DFT results

[r2SCAN+rVV10] pristine C54 TiSi2(001), surface Ti atom (bonded to H and 8 Si, and to C and In of the adsorbate; level with the adsorbate-free surface's top heavy atom) beside reacted InMe3 (split into C2H6In (on Si and Ti) and CH3 (on Si)), coverage = 0.64/nm2 (remark: the thin slab distorts; the surface is metastable, as it has a lower form; other products may be lower): bond length Ti-H = 2.12 Å, shortest bond length Ti-Si = 2.57 Å, longest bond length Ti-Si = 3.07 Å, bond length Ti-C (to the adsorbate) = 2.46 Å, bond length Ti-In (to the adsorbate) = 2.97 Å